Calculated properties

Task: estimate the r²SCAN result for a Ga atom (bonded to 4 O; 3.45 Å from the defect) at interstitial H (charge -1; as a hydroxyl; nearest metals Zn at 2.4 Å, Zn at 2.4 Å, In at 2.5 Å, Ga at 2.6 Å and In at 2.6 Å) in InGaZnO4 quenched into the amorphous state at 270 K ps⁻¹ (remark: such values missed their lab check; a learned potential made the glass; metals trap two of the electrons, and in HSE06 such forms are almost never as stable as charge +1).
Answer: ⁷¹Ga NMR quadrupolar coupling parameter C_Q 13.0 MHz and EFG asymmetry parameter η 0.56

Q: What does r²SCAN give for Hf solute at the (10-11)[1-210] symmetrical tilt grain boundary in hcp Ru (replacing the least crowded ruthenium atom, one solute atom for every 0.66 nm²) (remark: this method missed its lab check)?
A: The E_seg relative to a substitutional site in bulk Ru (negative if bound) is -0.52 eV.

Q: What does DLPNO-CCSD(T)/CBS//B3LYP-D4 plus ωB97M-V/SMD solvation give for the aqueous cleavage of the Si-O bond of Si(OH)2-O in the ring Si(OH)2O(SiH2O) (a cluster model of strained SiO2) by F⁻ (3 additional explicit H₂O, etchant at 1 mol L⁻¹, associative reaction path) (remark: this method missed its lab check; the change with temperature is unreliable)?
A: The log₁₀(k_TST/s⁻¹) per bond (80 °C, [etchant] = 1 M) is 7.0.

Q: What does r²SCAN ΔSCF on r²SCAN+rVV10 geometries give for a surface Si atom (bonded to 4 O; 2.9 Å below the surface's top heavy atom; one of 4 alike) of α-cristobalite SiO2(101) surface with 4.9 single silanol groups per nm² (remark: its lab check passed, but had no case like this)?
A: The vacuum-referenced Si 2p3/2 core-level binding energy calibrated against one experimental peak is 108.63 eV.

Q: What does r²SCAN give for an O atom (bonded to 3 In; 3.70 Å from the defect) at an O vacancy (charge 0; the missing O was bonded to 1 In and 2 Ga; nearest metals Ga at 2.0 Å, In at 2.0 Å, Ga at 2.7 Å, Ga at 3.2 Å and In at 3.5 Å) in amorphous indium-gallium oxide (3:1 In:Ga) (remark: not checked against measurements; a learned potential made the glass; with the core hole its sign may differ)?
A: The O 1s binding energy shift without final-state effects, relative to the O average in the defect-free film is -0.21 eV and the initial-state O 1s core-level binding energy shift relative to the same atom in the defect-free structure is -0.01 eV.

Task: estimate the HSE06 result for HfO2:Te (Pca2₁, Te on 3.12% of cation sites) (stress-free, one Hf31TeO64 SQS, monodomain, 1 = long axis, 3 = polarization direction with fluorite as the nonpolar reference) (remark: not checked against measurements).
Answer: stiffness coefficient C11 372 GPa, stiffness coefficient C22 410 GPa, stiffness coefficient C33 403 GPa, stiffness coefficient C23 130 GPa, stiffness coefficient C13 106 GPa and stiffness coefficient C12 143 GPa

Q: What does RPBE give for a regular silicon-silicon bond near the interface of SiO2 on Si0.75Ge0.25(001) biaxially strained to match silicon (1.6 Å into the Si0.75Ge0.25 from interface 1, total charge 0, reaction: among the atoms of Si-Si + H2O, a step that breaks Si-Si and O-H and forms Si-O, Si-H and Si-O) (remark: one path at one site in one model; a more direct path may be much lower; not checked against measurements)?
A: The forward barrier height is 2.20 eV and the Ea,rev is 1.77 eV.

Task: estimate the RPBE on r²SCAN geometries result for the recoil ejection of NH from the surface of rearranged a-Si3N4 slab with NH2 and NH species (entire NH fragment knocked perpendicularly away from the surface, initially held by 2 N–Si bonds with its N atom 2.12 Å lower than the highest atom, lateral cell area 1.16 nm², 0 K) (remark: not checked against measurements; a learned potential made the glass).
Answer: ΔE for removal of neutral NH to infinity (all atoms frozen) 6.73 eV

Task: estimate the rev-vdW-DF2 with HSE06 band edges result for In on Hf's site in monoclinic HfO2 in P21/c (with the pure elements as reservoirs) (remark: not checked against measurements).
Answer: defect formation enthalpy with the Fermi energy at midgap 6.26 eV and most stable charge state with the Fermi level at midgap -1 e

Task: estimate the HSE06 result for Pca2₁ ZrO2 with 6.25% Er on cation sites, compensated by vacancies on 1.56% of O sites (stress-free, one Zr30Er2O63 SQS, monodomain, 1 = long axis, 3 = polarization direction with fluorite as the nonpolar reference) (remark: not checked against measurements).
Answer: piezoelectric modulus d33 -1.3 pm/V, piezoelectric modulus d31 -3.2 pm/V, piezoelectric modulus d32 -2.7 pm/V, piezoelectric modulus d15 -3.5 pm/V, piezoelectric modulus d24 7.6 pm/V and effective piezoelectric coefficient d33,f of a clamped film along c -3.08 pm/V

Task: estimate the PBEsol result for Si on W's site at the 1/2⟨111⟩ screw dislocation in W in Im-3m (Burgers vector 1/2⟨111⟩, line along ⟨111⟩, one defect per 8.2 Å of line).
Answer: Si nearest-neighbour distance in bulk 2.73 Å and Löwdin partial charge of Si in bulk material -0.27 e

Q: What does r²SCAN-D4//ωB97X-D3(BJ) give for the gas-phase electron-impact dissociative ionization e + AsH2 → AsH⁺ + H + 2e (remark: not checked against measurements)?
A: The thermodynamic threshold (T = 0 K) is 12.73 eV.

Q: What does r²SCAN+rVV10 give for a free-standing (01-12) film of 8 cation layers cut from α (corundum, R-3c) Al2O3 (indexed on a 4.8 × 4.8 × 13.0 Å cell, with 2 H2O taken up on each face per 24 Å² cell) (remark: the same calculation in HSE06 missed its lab check; sensitive to the arrangement of H; the k-mesh can miss a band edge)?
A: The ionization energy from the bulk VBM averaged over both surfaces is 6.78 eV.

Task: estimate the rev-vdW-DF2 result for Si3H8* on TaSi2(10-12) (Si-terminated) with 9.2 Cl per nm² pre-adsorbed (cell cross-section 1.53 nm^2) (remark: this method missed its lab check on clean surfaces; the surface itself rearranges; it may split as it lands; may include a further rebuilding of the surface; the layer is metastable).
Answer: energy of adsorption (negative = exothermic) -0.39 eV

Task: estimate the r²SCAN + Landauer transport result for ruthenium at a Σ5 coincidence-site-lattice symmetric tilt boundary in fcc Rh, (310) plane and [001] tilt axis (substituted for Rh, areal solute concentration 4.38 atoms/nm²) (remark: this method missed its lab check on pure metals' clean boundaries; may not be converged).
Answer: excess specific resistance relative to the clean boundary 0.047 fΩ m², areal resistance 0.572 fΩ m², mean electron reflection probability 57.5 % and area-normalized Landauer conductance 1.005 ×10¹⁵ S/m²

Q: What does PBEsol give for C occupying one N lattice site in an orthorhombic-phase Hf0.5Zr0.5O2 stack with TiN(111) top and bottom electrodes and excess O at an areal density of 5.6 nm⁻² (1.1 Å deep in the electrode from interface 1, site with 6 Ti nearest neighbours, areal density 6.3×10¹³ cm⁻²) (remark: one site in one model; the oxide holds a little charge at the Fermi level; only its sign was checked against measurements)?
A: The electron Schottky barrier shift (positive if the effective work function rises) is 0.00 eV.

Q: What does PBEsol + Kubo-Greenwood give for randomly placed Rh vacancies in RhSi in Pnma (12.0 per 100 lattice sites, or 24% of the Rh sites, atoms at rest, averaged over directions) (remark: not checked against measurements; the true value may be far higher, owing to localization; the host has few or slow carriers, so it may be off severalfold)?
A: The electrical resistivity in the T → 0 limit is 320 μΩ·cm and the residual electrical resistivity normalized by defect concentration is 27 μΩ cm per % of sites.

Task: estimate the HSE06 result for tin replacing aluminum in AlAs4In3 in P-43m (atomically ordered alloy, each species in equilibrium with its pure elemental phase) (remark: not checked against measurements).
Answer: defect formation enthalpy with the Fermi energy at midgap 0.92 eV, most stable charge state with the Fermi level at midgap 1 e and formation energy (charge +1, Fermi level at VBM) 0.41 eV

Task: estimate the PBEsol result for perovskite SrTiO3 ((001) film at -0.5% biaxial strain, space group Cm, pseudocubic axes a ≤ b) (remark: the same calculation in PBEsol on the r2SCAN+rVV10 structure missed its lab check; its symmetry isn't settled).
Answer: ion-clamped dielectric constant in the a direction 6.24, ε∞ along b 6.28 and optical dielectric constant along the c axis 6.13

Q: What does ωB97X-D3(BJ) give for the gas-phase oxidative addition Rh(EtCp) + NH3 → RhH(EtCp)(NH2)?
A: The reaction entropy change ΔS at 298 K and a pressure of 1 bar is -169.9 J/(mol K) and the change in zero-point energy on reaction is 4.8 kJ mol⁻¹.

Task: estimate the RPBE on rescaled r²SCAN geometries result for the Si-S pair (Si on Cu's site and S on Cu's site) in Cu in Fm-3m (108-site supercell) (remark: not checked against measurements; only an order of magnitude, with no vibrational entropy).
Answer: log10 of the equilibrium association constant K = [XY]/([X][Y]) in dilute solution at 100 °C (pair and free-solute concentrations per host atom) 1.7 and log10 of the equilibrium association constant K = [XY]/([X][Y]) in dilute solution at 400 °C (pair and free-solute concentrations per host atom) 1.4

Q: What does harmonic transition-state theory on r²SCAN+rVV10//rev-vdW-DF2 give for SiH3CH3* → CH3* + SiH3* on the Sc/Si-terminated ScSi(010) surface (lattice parameters c < a < b) (remark: the same calculation in rev-vdW-DF2 missed its lab check on barriers; the program warned about an electronic state)?
A: The common logarithm of the rate constant of the back reaction in s⁻¹ per site, at 300 °C and unit coverages is 7.3.

Task: estimate the r²SCAN result for interstitial C near the interface of SiO2 on the polar faces of 4H-SiC (1.0 Å into the amorphous SiO2 from interface 1, the Si face, (0001), of 4H-SiC against SiO2, bonded to 1 H + 1 O + 1 Si at charge +2, bonded to 1 O + 3 Si at charge -2) (remark: one site in one model; one charge is only metastable; the defect moves or rebonds away from this site; the same calculation in HSE06 missed its lab check).
Answer: defect level (+2/0) above EV of 4H-SiC -0.17 eV, defect level (+1/0) above EV of 4H-SiC -0.46 eV and defect level (0/-2) above EV of 4H-SiC 3.47 eV

Task: estimate the PBE0-D3(BJ) result for gaseous Mo(CO)5(PH3).
Answer: dipole moment μ 3.79 D, orbital energy of the HOMO -6.73 eV, calculated HOMO/LUMO gap, ΔEH-L 5.05 eV, ZPE 181.4 kJ mol⁻¹, molar entropy under standard conditions of pressure, 298 K 528 J/(mol K) and harmonic wavenumber of the most intense infrared absorption 2071 cm⁻¹

Task: estimate the PBEsol result for Au2Be in I4/mmm (remark: not checked against measurements).
Answer: electron-phonon coupling constant λ 0.412, a-axis transport EPC constant 0.439, transport electron-phonon coupling constant λtr along c 0.445 and ω_log 12.1 meV

Q: What does r²SCAN give for the Al-site vacancy at the Al-terminated surface of the CsCl-type RuAl(100) slab (most stable bulk-truncated termination) (remark: this method missed its lab check on pure metals' adatoms; uses lower magnetic states in which it wasn't relaxed)?
A: The barrier height for migration is 1.57 eV and the diffusion activation energy Q = E_f + Em, stoichiometric crystal at 300 °C is 3.00 eV.

Task: estimate the rev-vdW-DF2 result for Ni(Me-amd) adsorbed on Ni(111) (Me-amd: N,N'-dimethylacetamidinate) (remark: this method missed its lab check).
Answer: formation energy taking Ni(s), CH4(g), NH3(g) and H2(g) as the reference states 4.16 eV

Task: estimate the DD-PBE0 result for interstitial N2 in a-Ga2O3 (next to a void, where at charge 0 it settles as molecular N2, both N atoms lacking metal bonds, Fermi level at the bottom of the conduction band, N2 gas as the reference state) (remark: a learned potential made the glass; not checked against measurements; without dispersion; one site in one model).
Answer: E_f (q = 0) 0.76 eV

Task: estimate the RPBE on rescaled rev-vdW-DF2 geometries result for a single chlorine solute atom on a substitutional site 1.9 Å below the (100) surface of palladium (remark: the same calculation in rev-vdW-DF2 missed its lab check on pure metals; metastable, as the impurity lies over 1 eV lower away from the site).
Answer: Cl_Pd defect formation energy with chemical potentials fixed by gas-phase HCl minus ½ H2 for Cl and the elemental solid for Pd 2.59 eV and ΔE_seg (this site minus the equivalent site at 3.9 Å depth) 0.10 eV

Q: What does rev-vdW-DF2 give for chlorine adatom on oxygen-precovered iridium (111) (9.7 × 10¹⁴ O atoms/cm²) (cell cross-section 1.03 nm^2) (remark: the layer rearranges into a higher form than its reference, and a lower one may exist; the search may have missed a lower arrangement of the layer)?
A: The q_Bader(ads) is -0.33 e, the ΔΦ (after minus before adsorption) is 0.22 eV and the highest unscaled harmonic adsorbate frequency ω_max is 303 cm⁻¹.

Task: estimate the LAK on r²SCAN geometries result for an O atom (bonded to 2 In and 2 Zn; 2.96 Å from the defect) at an O vacancy holding one H (charge -1; as H on metal; the missing O was bonded to 1 In and 2 Zn; nearest metals Zn at 1.9 Å, Zn at 2.3 Å, Zn at 2.9 Å, In at 2.9 Å and Zn at 3.3 Å) in In-Ga-Zn oxide (amorphous, 1:1:2 metal atomic ratio) (remark: such values missed their lab check; a learned potential made the glass; it may ionize in a larger cell; metals trap two of the electrons, and in HSE06 such forms are almost never as stable as charge +1; includes a lasting rearrangement of the glass).
Answer: ¹⁷O quadrupole coupling constant (C_Q) 2.14 MHz

Q: What does r²SCAN+rVV10 give for Ge:ZrO2 (tetragonal P42/nmc, 12.5 cat.% Ge, clustered on adjacent cation sites) (unstrained Zr28Ge4O64 supercell) (remark: this method missed its lab check)?
A: The relative energy with respect to the ferroelectric Pca2_1 phase is -6.9 meV per formula unit.